First-principles data

2,2,6,6-tetramethyl-3,5-heptanedione (enol) adsorbed on amorphous SiO2 with 2.1 OSiMe3 and 2.1 OH per nm², coverage 0.69 per nm², reacted: C12H23O2 (with CH3 from the surface, on Si); r2SCAN+rVV10 (remark: not checked against measurements; one small patch, and a learned potential made the glass; the surface is metastable, as it has a lower form; other products may be lower); reaction energy for chemisorption from the gas, with reaction at the surface (negative = exothermic) -1.12 eV